## Sr3Ga3N5 (P-1), neutral Ga vacancy (site 1 of 3), 44-atom cell
HSE12 results
computed largest spacing between adjacent energy levels near the Fermi level: 1.383 eV
computed energy of the lowest unoccupied state relative to the highest occupied state: 1.383 eV
total spin magnetic moment of the cell: 3 μB
max. atomic spin moment ms: 0.740 μB

## orthorhombic ScTe₂ (No. 71)
PET-OMAD-S (machine-learned potential) results
mean atomic volume: 26.0 Å3/atom